{"compound": "oxygen grain-boundary diffusion along the CSL Σ5 (310)[001] symmetric tilt boundary in face-centred cubic rhodium", "method": "DFT (r2SCAN)", "remark": "this method missed its lab check", "migration barrier of the interstitial O (along [001]) [eV]": 0.69, "migration barrier of the interstitial O (along [1-30]) [eV]": 0.71}